Relaxed structures from a DFT study of these cases:
- a regular As-As bond with added 2 H near the interface of Al2O3 on As-terminated In0.5Ga0.5As(001)
- a regular As-As bond near the interface of Al2O3 on As-terminated In0.5Ga0.5As(001)

They can include metastable forms and reference structures, such as a clean host or a free molecule. Learned potentials proposed many of the starting structures, and made any amorphous part.

A periodic cell (Al58As56Ga24H6In24O81, charge +2), relaxed in r2SCAN:
249
Lattice="11.849 0 0 0 11.7451 0 -0.5169 -0.4714 31.2563" pbc="T T T"
As 0.914 0.636 0.18
As 7.931 2.095 0.203
As 4.162 4.736 0.203
As 8.028 7.755 0.329
H 5.274 5.75 0.413
As 0.694 6.529 0.595
As 3.389 9.295 0.606
As 9.564 9.703 0.647
As 10.729 4.839 0.87
Ga 2.637 11.419 1.617
Ga 8.474 0.042 1.746
In 0.073 2.543 1.686
In 5.689 2.935 1.681
In 5.674 8.752 1.657
Ga 2.678 5.679 1.958
Ga 8.838 6.022 2.006
In 11.639 8.665 1.975
As 4.082 1.287 3.005
As 10.049 1.36 3.152
As 7.332 4.392 3.16
As 7.233 10.19 3.214
As 1.419 4.106 3.331
As 4.156 7.183 3.258
As 1.386 10.149 3.356
As 10.11 7.305 3.582
Ga 8.678 2.831 4.635
Ga 2.84 2.695 4.719
Ga 2.779 8.641 4.743
In 11.565 11.613 4.743
In 5.631 11.673 4.671
In 11.703 5.633 4.84
In 5.692 5.712 4.77
Ga 8.614 8.776 4.831
As 7.302 1.361 6.102
As 1.409 1.29 6.165
As 4.146 4.181 6.199
As 10.007 4.22 6.198
As 1.432 7.181 6.207
As 7.266 7.233 6.202
As 4.117 10.152 6.172
As 10.015 10.179 6.254
Ga 8.647 -0.082 7.648
Ga 2.776 5.689 7.643
Ga 8.657 5.753 7.646
In 5.752 2.763 7.695
In 11.667 2.773 7.651
In 11.646 8.649 7.675
In 5.699 8.706 7.698
Ga 2.752 11.579 7.667
As 4.132 1.291 9.13
As 10.045 1.327 9.096
As 1.396 4.266 9.102
As 7.315 4.29 9.123
As 4.114 7.166 9.091
As 10.024 7.194 9.12
As 1.398 10.122 9.126
As 7.317 10.186 9.118
Ga 8.711 2.819 10.548
In 11.64 -0.14 10.58
Ga 2.77 2.797 10.559
In 5.688 5.734 10.61
In 11.612 5.699 10.586
Ga 2.754 8.608 10.571
Ga 8.676 8.708 10.589
In 5.74 -0.138 10.651
As 1.375 1.375 12.004
As 7.359 1.406 12.037
As 1.354 7.166 12.027
As 7.291 7.225 12.024
As 4.166 10.033 12.013
As 4.112 4.233 12.074
As 10.064 4.199 12.07
As 10.066 10.156 12.061
Ga 2.778 -0.168 13.315
Ga 8.649 5.712 13.415
Ga 8.754 -0.021 13.495
Ga 2.666 5.666 13.501
In -0.196 8.654 13.531
In -0.17 2.782 13.62
In 5.788 2.841 13.575
In 5.74 8.629 13.627
As 4.13 1.238 14.785
As 1.422 10.246 14.835
As 9.96 7.138 14.878
As 7.409 10.267 14.894
As 3.996 7.102 14.956
As 10.126 1.329 15.15
As 1.387 4.241 15.148
As 7.313 4.421 15.059
Ga 8.781 8.78 16.32
Ga 2.84 8.851 16.292
In 5.613 -0.211 16.363
Ga 2.778 2.51 16.407
Ga 8.698 2.926 16.451
In 11.527 5.786 16.475
In -0.097 -0.241 16.633
In 5.519 5.709 16.593
As 0.75 7.966 17.51
As 6.579 7.971 17.499
H 8.419 0.313 17.706
As 7.316 1.355 17.732
As 2.13 0.573 17.781
As 4.57 3.48 17.757
As 10.637 9.454 17.939
As 4.668 9.602 17.875
As 9.98 4.507 18.215
H 1.072 7.667 18.961
Al 3.006 3.969 19.407
O 9.606 -0.245 19.714
O 1.406 4.678 19.715
Al -0.166 3.753 19.812
O 6.885 5.896 19.799
O 0 1.967 19.93
Al 8.64 5.716 19.936
Al 6.924 7.851 19.885
Al 1.581 1.071 20.064
Al 7.467 1.749 20.144
O 6.942 9.622 20.161
O 4.515 0.384 20.292
O 8.771 7.487 20.394
Al 10.403 1.056 20.451
O 9.134 2.337 20.482
O 3.824 5.177 20.53
Al 8.327 10.675 20.489
Al 5.617 10.835 20.559
Al 4.516 2.006 20.702
O 2.738 2.529 20.664
O 6.122 2.823 20.676
Al 5.483 5.753 20.847
O 7.123 0.179 20.915
Al 2.135 5.863 20.997
O 5.466 7.519 21.064
O 1.146 -0.087 21.277
O 2.639 7.539 21.371
O 11.153 3.864 21.548
O 8.758 4.968 21.57
O 0.387 6.412 21.552
Al 9.85 8.259 21.638
O -0.303 8.914 21.823
O 9.124 9.881 21.863
Al 9.341 3.329 21.967
Al 4.154 8.335 21.96
O 4.74 10.051 21.971
O 10.496 0.747 22.24
Al 1.086 7.869 22.345
Al 0.66 10.418 22.338
Al 6.198 3.344 22.428
O 6.256 5.149 22.389
O 4.435 2.679 22.467
O 1.987 4.779 22.46
O 7.81 2.564 22.622
Al 2.713 3.198 22.64
Al 0.189 5.002 22.563
Al 7.944 5.917 22.873
O 9.308 7.17 22.98
O 1.94 9.415 22.997
Al 9.759 10.893 23.158
Al 11.428 1.859 23.278
O 1.255 2.429 23.266
Al 4.81 10.999 23.523
O 10.109 3.002 23.628
O 5.905 0.761 23.714
O 4.115 7.736 23.675
O 11.421 10.755 23.79
O 8.489 0.015 23.995
Al 7.494 1.473 23.969
O 1.26 7.302 24.046
O 3.544 0.537 24.069
O 7.106 7.06 24.226
O 6.127 3.173 24.29
O 8.34 4.878 24.345
O -0.389 5.176 24.26
O 6.149 10.022 24.337
Al 4.643 1.966 24.37
Al 2.601 8.588 24.497
O 9.085 9.421 24.539
O 3.223 3.314 24.577
Al 8.826 7.705 24.619
Al 5.401 7.196 24.739
Al 9.976 4.303 24.824
O 3.778 9.993 24.803
Al 7.739 10.427 24.93
O -0.041 1.444 24.982
Al 6.702 4.657 25.05
Al 1.542 2.421 25.155
Al 0.865 6.046 25.24
O 5.138 5.496 25.253
Al -0.121 -0.246 25.351
Al 3.03 -0.271 25.615
O 7.928 1.679 25.765
Al 3.632 4.615 25.76
O 2.515 5.911 25.896
Al 5.32 9.864 25.939
O 1.359 10.78 25.906
O 9.564 6.968 26
O 2.459 1.324 26.243
O 4.953 1.97 26.214
O 0.976 3.705 26.215
O 5.299 8.103 26.278
O 2.246 8.485 26.263
O 9.88 3.5 26.395
O 10.341 0.065 26.458
Al 9.555 1.694 26.543
O 7.125 10.215 26.575
Al 6.57 2.333 26.694
O 6.869 4.101 26.706
O 0.348 6.68 26.829
O 4.414 11.114 26.848
Al 10.692 7.557 27.154
O 11.158 9.26 27.245
Al 1.161 9.605 27.302
O 3.549 3.857 27.407
Al 2.166 7.044 27.36
Al 3.525 2.041 27.474
Al 1.066 3.614 27.949
Al 10.637 10.851 27.95
Al 5.109 7.638 27.988
Al 9.669 3.777 28.191
O 3.765 6.531 28.215
Al 7.69 10.026 28.242
O 9.378 1.995 28.319
Al 6.738 4.817 28.29
O 6.898 2.042 28.377
O 6.453 6.557 28.403
O 0.475 11.133 28.353
O 8.385 8.448 28.469
O 1.832 2.121 28.592
O 1.768 8.455 28.607
Al 4.746 11.222 28.609
O 11.307 4.165 28.7
O 8.472 5.046 28.728
O 9.056 11.127 28.682
O 1.72 5.159 28.757
O 4.685 9.16 28.771
O 4.446 1.341 28.862
Al 3.613 4.873 28.938
O 10.715 6.929 28.933
O 6.545 11.183 28.979
Al 8.005 0.83 29.16
O 5.428 4.092 29.195
Al 8.049 6.913 29.178
O 2.978 11.039 29.172
Al 1.564 0.46 29.32
Al 0.131 5.643 29.467
H 10.683 7.645 29.589
Al 3.042 9.278 29.569
Al 5.669 2.342 29.661
H 9.493 9.392 30.469
H 9.705 4.339 30.705

A periodic cell (Al58As56Ga24H6In24O81, charge +2), relaxed in r2SCAN:
249
Lattice="11.849 0 0 0 11.7451 0 -0.5169 -0.4714 31.2563" pbc="T T T"
As 4.029 4.637 0.148
As 7.895 7.154 0.125
As 10.248 10.531 0.124
H 0.322 0.174 0.222
As 7.93 2.153 0.184
As 10.631 4.812 0.303
H 5.112 5.682 0.348
As 0.533 6.593 0.253
As 1.446 1.173 0.404
As 3.869 9.547 0.888
In 6.322 8.812 1.431
In 5.713 2.945 1.576
Ga 2.45 5.841 1.632
In 11.466 8.767 1.623
Ga 8.844 0.115 1.653
In 11.788 2.998 1.755
Ga 9.02 5.8 1.868
Ga 2.745 11.548 1.97
As 3.91 7.663 2.588
As 4.218 1.417 3.123
As 7.366 4.386 3.076
As 7.5 10.346 3.142
As 10.121 1.557 3.175
As 1.22 10.165 3.246
As 1.512 4.352 3.312
As 10.121 7.365 3.358
In 5.797 -0.046 4.634
Ga 2.738 8.802 4.586
In 11.622 0.041 4.706
Ga 2.896 2.876 4.675
Ga 8.703 2.939 4.661
In 5.963 5.787 4.748
In 11.72 5.831 4.744
Ga 8.776 8.874 4.712
As 1.479 1.445 6.113
As 7.371 1.438 6.105
As 4.206 4.414 6.094
As 10.059 4.383 6.143
As 1.495 7.317 6.124
As 4.152 10.234 6.053
As 7.368 7.43 6.151
As 10.106 10.289 6.2
Ga 2.82 -0.05 7.585
Ga 8.717 -0.006 7.63
In 5.803 2.913 7.616
In 11.697 2.902 7.597
Ga 2.816 5.851 7.603
Ga 8.718 5.869 7.619
In -0.119 8.781 7.628
In 5.711 8.826 7.643
As 4.182 1.426 9.048
As 1.446 4.384 9.041
As 10.104 1.43 9.058
As 7.364 4.403 9.082
As 4.167 7.279 9.066
As 10.089 7.322 9.07
As 1.472 10.251 9.081
As 7.355 10.276 9.076
Ga 2.804 2.9 10.513
Ga 8.751 2.908 10.516
In 11.651 5.799 10.545
Ga 2.801 8.722 10.542
In -0.158 -0.042 10.552
In 5.781 -0.02 10.593
In 5.727 5.823 10.589
Ga 8.716 8.8 10.559
As 1.42 1.474 11.974
As 7.395 1.495 12.009
As 4.147 4.316 12.044
As 10.102 4.293 12.032
As 1.392 7.264 11.988
As 7.339 7.308 11.998
As 4.215 10.145 11.972
As 10.108 10.243 12.03
Ga 2.812 -0.082 13.291
Ga 8.679 5.783 13.406
Ga 8.781 0.049 13.475
Ga 2.688 5.747 13.471
In -0.172 8.722 13.516
In -0.148 2.863 13.595
In 5.809 2.91 13.561
In 5.775 8.715 13.589
As 4.154 1.305 14.78
As 1.456 10.316 14.804
As 4.032 7.18 14.913
As 9.993 7.197 14.878
As 7.438 10.33 14.881
As 7.337 4.481 15.048
As 10.148 1.399 15.125
As 1.407 4.317 15.125
Ga 8.802 8.837 16.321
Ga 2.864 8.908 16.269
In 5.636 -0.156 16.357
Ga 2.791 2.581 16.397
Ga 8.714 2.977 16.455
In 11.537 5.824 16.497
In -0.075 -0.183 16.603
In 5.522 5.768 16.569
As 0.78 8.017 17.489
As 6.604 8.004 17.508
H 8.435 0.357 17.697
As 7.331 1.397 17.732
As 4.561 3.557 17.749
As 2.134 0.635 17.775
As 10.67 9.512 17.928
As 4.697 9.642 17.861
As 9.994 4.499 18.227
H 1.126 7.75 18.941
Al 2.981 3.934 19.432
O 9.542 11.446 19.733
O 1.373 4.628 19.757
O 6.847 5.862 19.815
Al -0.188 3.688 19.855
Al 6.887 7.8 19.91
O -0.026 1.895 19.974
Al 8.608 5.671 19.952
Al 1.562 1.004 20.093
Al 7.437 1.706 20.163
O 6.893 9.558 20.223
O 4.438 0.308 20.318
O 8.752 7.441 20.383
Al 10.369 0.981 20.482
O 9.114 2.278 20.501
Al 8.274 10.624 20.531
O 3.783 5.124 20.58
Al 5.553 10.765 20.58
O 2.719 2.481 20.678
O 6.066 2.758 20.686
Al 4.476 1.92 20.754
O 7.058 0.131 20.906
Al 5.444 5.699 20.871
Al 2.084 5.803 21.056
O 5.413 7.462 21.09
O 1.153 -0.184 21.295
O 2.579 7.474 21.449
O 11.116 3.815 21.578
O 8.713 4.906 21.578
O 0.336 6.344 21.629
Al 9.822 8.197 21.642
O -0.336 8.845 21.872
O 9.097 9.817 21.879
Al 9.313 3.271 21.986
Al 4.103 8.256 22.02
O 4.67 9.979 21.998
O 10.488 0.647 22.259
Al 6.158 3.277 22.441
O 6.218 5.077 22.402
Al 0.637 10.346 22.384
O 4.399 2.589 22.497
O 1.948 4.714 22.509
Al 1.025 7.783 22.459
O 7.768 2.495 22.616
Al 0.146 4.93 22.635
Al 2.681 3.137 22.662
Al 7.906 5.846 22.897
O 9.258 7.113 22.969
O 1.871 9.321 23.108
Al 9.725 10.787 23.215
Al 11.396 1.764 23.309
O 1.221 2.357 23.27
O 10.071 2.908 23.641
Al 4.751 10.906 23.556
O 5.867 0.668 23.729
O 4.066 7.661 23.735
O 11.396 10.682 23.847
O 8.44 -0.051 23.981
Al 7.454 1.409 23.974
O 3.501 0.437 24.109
O 7.073 7 24.229
O 1.181 7.195 24.172
O 6.098 3.079 24.301
O 11.402 5.083 24.328
Al 4.607 1.87 24.383
O 8.297 4.793 24.36
O 6.079 9.923 24.356
O 9.021 9.388 24.544
O 3.203 3.237 24.587
Al 8.785 7.668 24.596
Al 2.542 8.474 24.604
Al 5.379 7.14 24.779
Al 9.922 4.189 24.863
O 3.717 9.902 24.875
Al 7.66 10.39 24.936
O -0.039 1.356 25.003
Al 6.659 4.572 25.068
Al 1.519 2.356 25.155
O 5.103 5.428 25.246
Al -0.132 -0.33 25.416
Al 0.803 5.9 25.388
Al 2.977 -0.36 25.67
O 7.907 1.581 25.772
Al 3.6 4.554 25.763
O 9.575 6.94 25.93
O 2.495 5.857 25.965
Al 5.262 9.799 25.984
O 1.325 10.694 26.039
O 4.926 1.845 26.219
O 0.993 3.7 26.178
O 2.425 1.26 26.253
O 5.289 8.042 26.322
O 9.854 3.368 26.42
O 2.193 8.367 26.386
O 10.369 -0.013 26.539
Al 9.518 1.581 26.598
O 7.029 10.242 26.581
Al 6.544 2.241 26.681
O 6.796 4 26.706
O 4.316 11.002 26.945
O 0.279 6.559 27.048
Al 10.566 7.521 27.205
O 11.157 9.189 27.33
O 3.53 3.768 27.399
Al 1.137 9.48 27.417
Al 3.522 1.959 27.467
Al 2.206 6.897 27.495
Al 1.115 3.582 27.932
Al 5.229 7.538 28.037
Al 10.611 10.761 28.064
Al 7.616 9.99 28.242
Al 9.694 3.647 28.258
Al 6.749 4.732 28.298
O 3.863 6.448 28.27
O 6.6 6.47 28.318
O 6.854 1.922 28.353
O 9.363 1.886 28.374
O 8.274 8.429 28.408
O 0.457 11.048 28.539
O 1.838 2.052 28.578
O 11.358 4.074 28.597
O 8.966 11.102 28.614
O 8.452 4.819 28.71
O 1.738 5.191 28.652
Al 4.72 11.14 28.688
O 10.241 6.719 28.759
O 1.79 8.342 28.753
O 4.396 1.259 28.893
Al 3.631 4.788 28.93
O 4.701 9.018 28.88
Al -0.063 5.771 29.038
Al 8.393 6.777 28.98
O 6.485 11.105 29.061
Al 7.98 0.779 29.173
O 5.407 4.011 29.186
Al 1.629 0.401 29.329
O 3 10.9 29.375
Al 5.658 2.272 29.639
Al 3.087 9.114 29.673
H 6.337 5.64 31.036
H 8.57 9.154 31.001

A periodic cell (Al58As56Ga24H6In24O81, charge +2), relaxed in r2SCAN:
249
Lattice="11.849 0 0 0 11.7451 0 -0.5169 -0.4714 31.2563" pbc="T T T"
As 4.031 4.626 0.144
As 7.884 7.16 0.127
As 7.946 2.14 0.167
As 0.554 6.592 0.214
As 9.766 10.147 0.192
H 0.315 0.132 0.301
As 10.642 4.817 0.291
H 5.113 5.673 0.347
As 1.43 1.145 0.415
As 3.862 9.532 0.898
In 6.324 8.84 1.426
In 5.718 2.932 1.563
Ga 2.442 5.836 1.622
In 11.471 8.735 1.614
Ga 8.814 0.102 1.669
In 11.78 2.995 1.748
Ga 9.036 5.797 1.864
Ga 2.748 11.542 1.983
As 3.911 7.643 2.596
As 4.221 1.413 3.125
As 7.367 4.383 3.06
As 10.116 1.547 3.165
As 1.206 10.157 3.235
As 7.481 10.339 3.177
As 1.508 4.344 3.305
As 10.127 7.353 3.369
Ga 2.723 8.784 4.577
In 5.776 -0.053 4.655
In 11.611 0.029 4.702
Ga 2.89 2.871 4.672
Ga 8.695 2.933 4.65
In 5.948 5.788 4.72
In 11.717 5.812 4.748
Ga 8.772 8.855 4.721
As 1.472 1.436 6.106
As 7.366 1.434 6.103
As 4.203 4.411 6.086
As 10.051 4.368 6.142
As 1.487 7.307 6.125
As 7.356 7.413 6.147
As 4.129 10.221 6.055
As 10.099 10.281 6.202
Ga 2.807 -0.056 7.586
Ga 8.711 -0.01 7.629
In 5.798 2.911 7.612
In 11.692 2.891 7.595
Ga 2.813 5.844 7.599
Ga 8.71 5.859 7.615
In -0.124 8.774 7.629
In 5.703 8.817 7.638
As 4.175 1.422 9.043
As 1.44 4.378 9.036
As 10.099 1.423 9.059
As 7.357 4.398 9.082
As 4.161 7.273 9.066
As 10.08 7.315 9.066
As 1.463 10.246 9.083
As 7.346 10.27 9.07
Ga 2.799 2.897 10.51
Ga 8.746 2.904 10.514
In 11.646 5.795 10.54
Ga 2.795 8.719 10.542
In -0.165 -0.046 10.555
In 5.775 -0.023 10.588
In 5.722 5.82 10.589
Ga 8.709 8.795 10.555
As 1.415 1.472 11.973
As 7.39 1.492 12.005
As 4.142 4.312 12.042
As 10.098 4.29 12.029
As 1.386 7.261 11.985
As 7.333 7.306 11.997
As 4.21 10.143 11.97
As 10.1 10.239 12.028
Ga 2.809 -0.082 13.29
Ga 8.675 5.78 13.403
Ga 8.775 0.047 13.472
Ga 2.683 5.745 13.468
In -0.178 8.72 13.513
In -0.152 2.862 13.593
In 5.806 2.908 13.558
In 5.77 8.716 13.588
As 4.151 1.306 14.778
As 1.45 10.316 14.8
As 4.026 7.179 14.91
As 9.988 7.196 14.875
As 7.432 10.332 14.881
As 7.334 4.48 15.046
As 10.142 1.399 15.122
As 1.402 4.318 15.124
Ga 8.796 8.837 16.316
Ga 2.86 8.909 16.263
In 5.631 -0.154 16.359
Ga 2.787 2.584 16.393
Ga 8.711 2.978 16.455
In 11.532 5.826 16.496
In -0.08 -0.182 16.599
In 5.517 5.768 16.566
As 0.774 8.02 17.486
As 6.598 8.004 17.506
H 8.432 0.36 17.698
As 7.328 1.401 17.736
As 4.556 3.561 17.747
As 2.128 0.639 17.768
As 10.663 9.514 17.921
As 4.689 9.641 17.856
As 9.992 4.507 18.233
H 1.119 7.753 18.938
Al 2.982 3.947 19.433
O 9.554 -0.281 19.73
O 1.375 4.644 19.767
O 6.845 5.872 19.821
Al -0.19 3.714 19.87
Al 6.886 7.81 19.907
O -0.026 1.922 19.973
Al 8.605 5.678 19.953
Al 1.562 1.031 20.08
Al 7.445 1.718 20.167
O 6.898 9.572 20.212
O 4.453 0.321 20.315
O 8.752 7.45 20.377
Al 10.375 1.001 20.481
O 9.119 2.295 20.512
Al 8.284 10.634 20.517
O 3.787 5.135 20.579
Al 5.567 10.781 20.588
O 2.724 2.492 20.667
O 6.073 2.767 20.692
Al 4.478 1.934 20.752
O 7.073 0.141 20.911
Al 5.443 5.712 20.878
Al 2.089 5.81 21.063
O 5.413 7.476 21.095
O 1.143 -0.159 21.276
O 2.578 7.486 21.435
O 11.127 3.828 21.602
O 8.712 4.912 21.579
Al 9.821 8.205 21.634
O 0.343 6.344 21.654
O -0.33 8.857 21.833
O 9.099 9.826 21.869
Al 9.32 3.285 22.002
Al 4.096 8.276 22.014
O 4.683 9.993 22.002
O 10.488 0.665 22.262
Al 6.161 3.283 22.447
O 6.216 5.086 22.409
Al 1.026 7.809 22.432
Al 0.64 10.359 22.352
O 4.399 2.599 22.497
O 1.974 4.737 22.526
O 7.776 2.507 22.629
Al 2.689 3.154 22.683
Al 0.171 4.931 22.671
Al 7.905 5.847 22.898
O 9.248 7.12 22.961
O 1.899 9.351 23.064
Al 9.731 10.802 23.194
Al 11.406 1.786 23.301
O 1.222 2.386 23.266
Al 4.758 10.921 23.558
O 5.87 0.682 23.716
O 10.087 2.931 23.663
O 4.05 7.671 23.728
O 11.397 10.652 23.818
O 8.447 -0.051 23.982
Al 7.461 1.41 23.972
O 3.505 0.44 24.121
O 7.064 6.991 24.248
O 1.131 7.297 24.171
O 6.091 3.093 24.305
Al 4.611 1.876 24.391
O 8.293 4.802 24.365
O 11.415 5.115 24.365
O 6.089 9.944 24.362
O 9.033 9.379 24.536
O 3.197 3.219 24.597
Al 8.798 7.659 24.599
Al 2.535 8.513 24.591
Al 5.359 7.137 24.771
Al 9.924 4.219 24.885
O 3.729 9.903 24.877
Al 7.681 10.381 24.93
O -0.006 1.309 24.961
Al 6.635 4.598 25.06
Al 1.529 2.312 25.173
O 5.055 5.433 25.243
Al -0.124 -0.362 25.382
Al 0.699 6.088 25.413
Al 2.994 -0.373 25.685
O 7.91 1.593 25.764
Al 3.537 4.56 25.76
O 9.632 6.938 25.911
O 2.385 5.827 25.956
Al 5.287 9.791 25.985
O 1.329 10.661 26.021
O 4.94 1.83 26.219
O 0.974 3.562 26.245
O 2.441 1.221 26.286
O 5.287 8.037 26.317
O 9.837 3.388 26.435
O 2.201 8.34 26.378
O 10.377 0.009 26.505
Al 9.522 1.604 26.583
O 7.079 10.189 26.582
Al 6.55 2.261 26.674
O 6.781 4.027 26.701
O 4.347 10.979 26.952
O 0.234 6.615 27.136
Al 10.32 7.654 27.335
O 11.155 9.228 27.344
O 3.552 3.761 27.387
Al 1.138 9.447 27.405
Al 3.542 1.951 27.476
Al 2.185 6.876 27.504
Al 1.102 3.534 27.969
Al 5.201 7.53 28.026
Al 10.664 10.825 28.022
O 3.856 6.425 28.242
O 8.524 8.356 28.193
Al 7.727 9.926 28.218
O 6.875 1.907 28.338
Al 9.687 3.638 28.28
Al 6.735 4.764 28.29
O 6.614 6.519 28.338
O 9.377 1.864 28.366
O 0.489 11.068 28.542
O 1.889 2.043 28.63
O 11.352 4.063 28.616
O 1.745 5.164 28.644
O 9.036 11.069 28.645
O 8.429 4.808 28.723
Al 4.768 11.121 28.69
O 10.221 6.676 28.826
O 1.81 8.351 28.754
O 4.442 1.24 28.89
Al 3.621 4.766 28.921
Al -0.057 5.787 28.947
O 4.716 9.003 28.892
Al 8.402 6.747 29.035
O 6.556 11.043 29.024
Al 7.984 0.738 29.156
O 5.416 4.014 29.18
Al 1.67 0.392 29.353
O 3.044 10.901 29.397
Al 5.69 2.276 29.63
Al 3.101 9.117 29.682
H 10.337 10.515 30.801
H 6.33 5.635 31.049
